Calculated properties

Compound; Case; Method; Remark; Result
amorphous HfO2 with 6.7 OH per nm²; "reaction O-[C5H13O2Si]* + Ru(EtCp)2 → O-Ru(EtCp)* + [C5H13O2Si]EtCp* (Ru(EtCp)2 = bis(ethylcyclopentadienyl)ruthenium) at a full inhibitor layer of trimethoxy(propyl)silane (bound by Si(nPr)(OMe)3 + H* → SiC5H13O2* + CH4O; 2.5 per nm²), less one molecule per cell,, 1.19 nm² cell"; ωB97M-V//r2SCAN+rVV10; "not checked against measurements; from a constrained structure, not a true saddle; one patch of a glass that a learned potential made"; "saddle-point energy relative to the isolated reactants 4.95 eV; activation energy from the adsorbed state 6.11 eV"
amorphous indium zinc oxide (In:Zn = 2:1) with self-trapped holes forming a peroxide defect of charge +2; in the few-Å vicinity of a VBM O atom, initially threefold coordinated (In 2.02 Å, In 2.03 Å, Zn 2.34 Å), electron chemical potential at the CBM, w.r.t. the pristine film; hybrid DFT (HSE06); "a learned potential made the glass; not checked against measurements, and a related check on crystals missed; one site in one model; includes a lasting rearrangement of the glass"; formation energy in charge state +2 2.14 eV
the reaction SiCl3F* → SiCl2F* + Cl* on Si-terminated C54-TiSi2(111); -; optB88-vdW//rev-vdW-DF2; not checked against measurements; surface reaction energy ΔE, each adsorbate in its own cell -0.53 eV
reaction of adsorbed Si2H6 with adsorbed I to form adsorbed SiH3SiH2 and HI on the Si-terminated (210) surface of TiSi (lattice constants b < c < a); -; RPBE//rev-vdW-DF2; "not checked against measurements; an adsorbate has partly split"; surface reaction energy ΔE, each adsorbate in its own cell 0.72 eV
(10-10) surface of fluorinated wurtzite-type ZnO, 11.9 F atoms/nm²; ligand transfer F* + Ga(CH3)3 → CH3* + GaF(CH3)2, which hands CH3 to a top Zn atom (originally bonded to 4 F and 1 O), in-plane supercell area: 1.34 nm2; rev-vdW-DF2//r2SCAN+rVV10; "r2SCAN+rVV10 missed its lab check on barriers; a higher saddle may lie on the way; a lower path may exist; the barrier may be largely the molecule's release from another site; the surface is metastable, as it has a lower form"; "activation barrier relative to the adsorbed state 0.18 eV; ΔE_TS (relative to the separated reactants) -0.42 eV; reverse activation barrier relative to the adsorbed products 0.58 eV; highest overall barrier between any state and a later state, with the desorption step counted 1.15 eV"
a free-standing (110) film of 4 cation layers cut from rutile (P42/mnm) TiO2; 2×1 cell, with 2 NH3 taken up on each face per 38 Å² cell; r2SCAN+rVV10; not checked against measurements; "average nearest-neighbour bond length in cation plane 1 counted inwards from the surface (mean of upper and lower faces) 1.936 Å; average nearest-neighbour bond length in cation plane 2 counted inwards from the surface (mean of upper and lower faces) 1.945 Å"
elementary step BH3* + Cl* → BH2* + HCl* on Mo(321); -; harmonic transition-state theory on r2SCAN+rVV10//rev-vdW-DF2; "the same calculation in rev-vdW-DF2 missed its lab check on barriers; the barrier may be too low, as DFT didn't follow the whole path"; "log10 of the forward rate constant in s⁻¹ at 200 °C, per site at unit coverages -18.1; log10 of the forward rate constant in s⁻¹ at 300 °C, per site at unit coverages -12.3; log10 of the forward rate constant in s⁻¹ at 400 °C, per site at unit coverages -8.2; log10 of the reverse rate constant in s⁻¹ at 300 °C, per site at unit coverages 6.5"
low-density amorphous InGaZnO4 (5.53 g/cm³); "O atom (bonded to 3 In; 2.63 Å from the defect) at an O vacancy holding one H (charge -1; as H on metal; the missing O was bonded to 2 In and 1 Zn; nearest metals Zn at 1.7 Å, In at 1.7 Å, In at 2.3 Å, Zn at 3.2 Å and In at 3.3 Å)"; HSE06 on r2SCAN geometries; "such values missed their lab check; a learned potential made the glass; metals trap two of the electrons, and in HSE06 such forms are almost never as stable as charge +1; the sign means little, as η is near 1"; ¹⁷O C_Q 3.63 MHz
aqueous cleavage of the Si-N bond of Si(OH)2-NH in the ring Si(OH)2NH(SiH2NH)2 (a cluster model of silicon nitride) by HF with H3O⁺; extra explicit H2O: 3, etchant: 1 mol/L, preassociated, mechanism: associative; ωB97M-V/C-PCM//B3LYP-D4; "this method missed its lab check; ωB97M-V's Si-N barriers are far below those from measured etch rates"; "ΔG‡(25 °C, largest rise from reactants or any earlier minimum) 15.6 kJ/mol; log10(k_Eyring/s⁻¹) per bond at 25 °C with 1 mol/L pre-associated etchant 10.1"
reaction B(AsH3)(g) + e⁻ → B⁻(g) + AsH3(g); -; r2SCAN-D4//ωB97X-D3(BJ); not checked against measurements; thermochemical threshold at 0 K -0.09 eV
2×1-reconstructed Si(100) slab with both atoms of every dimer singly H-terminated; "C atom (in CH3Zn; bonded to 3 H and Zn) of reacted ZnMe2 (split into CH3Zn (on Si) and CH3 (on Si)), at a coverage of 0.85/nm²"; r2SCAN ΔSCF on r2SCAN+rVV10 geometries; "not checked against measurements; other products may be lower; a charge-transfer final state, so the main line may lie higher"; "core-level C 1s binding-energy shift (relative to C bonded to 3 H and Zn in gaseous ZnMe2) -1.02 eV; final-state (screening) part of the C 1s shift (relative to C bonded to 3 H and Zn in gaseous ZnMe2) -1.53 eV"
MnP-type NiSi with P substituted on Si sites at the (110) twin boundary; area per solute atom of 0.68 nm²; RPBE; "not checked against measurements; the fracture surfaces are metastable"; change in ideal work of separation per segregant atom, Rice-Wang thermodynamic model, segregant remaining at its as-fractured site (negative if embrittling) -0.65 eV